Computed values

When NiSbTe (P213) is calculated with MACE-MPA-0 (machine-learned potential), the speed of sound (longitudinal, polycrystalline) is 4.047 km s⁻¹, the vt (polycrystal) is 2.294 km s⁻¹ and the Debye characteristic temperature from elastic data is 273.8 K.

When TaTeSe₃ (#40) is calculated with r²SCAN, the Se–neighbour distance averaged over the 5 closest atoms is 2.845 Å.

We ran GGA-PBEsol on a (101) slab of Al₅Co₄V (#123) (5.5 Å film) and found that its mean nearest-neighbour distance is 2.377 Å, its film thickness (nucleus to nucleus) is 5.044 Å and its shortest interatomic contact is 2.299 Å.

We ran HSE12s on Ga₂IrLa₅ (#55) and found that its density of states N(E) averaged over approximately EF ± 0.4 eV is 0.842 states/eV per atom.